Computed values

Formula; Space group; Case; Method; Remark; Result
Sr2MnPd3Sb4; P-4m2; -; DFT (r2SCAN); -; C44 17.5 GPa
Ca3Pt6Si2; Im-3m; -; DFT (r2SCAN); -; "Pt–Si nearest-neighbor distance 2.49 Å; Ca–Pt nearest-neighbor distance 2.94 Å"
HfTi3O8; P-1; Al dopant on a Hf site, at the defect's most favorable μ limit; r2SCAN with HSE06 band edges; -; "defect formation energy of the 0 charge state for EF at the valence band edge 1.96 eV; defect formation energy of the -1 charge state for EF at the valence band edge 2.92 eV"
TbMn4Al8; I4/mmm; -; DFT (r2SCAN); With all its spins parallel, the crystal lies 21 meV per spin above this order in r2SCAN, which is far less than in the model. So its spins don't follow the model, and none of these values can be relied on; "Néel temperature TN with the 4f magnetic moments neglected 695 K; lowest spin-wave speed c_min 52 km s⁻¹"
Ba4RhP; C2/m; -; r2SCAN+rVV10; -; magnetic moment per atom 0.00 μB per atom
Ba3S2; R-3m; -; r2SCAN+rVV10; -; "plasma frequency 1.65 eV; r.m.s. Fermi speed 2.65 ×10⁵ m/s; figure of merit ρ0λ 49.2 ×10⁻¹⁶ Ω m²; minimum plasma frequency 0.91 eV; ħω_p (max) 1.91 eV; resistivity × MFP along the best axis 36.7 ×10⁻¹⁶ Ω m²"
Sr3Au2; R-3; -; DFT (r2SCAN); -; "zz component of the Au electric-field-gradient tensor in its principal axis system -8.99 ×10²¹ V/m²; electric field gradient asymmetry η at the gold nucleus 0.92; size of the Au NMR quadrupolar coupling CQ 119 MHz; highest nuclear quadrupole resonance frequency of gold 67.2 MHz"
LaYZn2As2O2; P4mm; Gd dopant on a La site, at the defect's most favorable μ limit; r2SCAN with HSE06 band edges; -; ΔHf (EF = E_VBM + Eg/2) -0.07 eV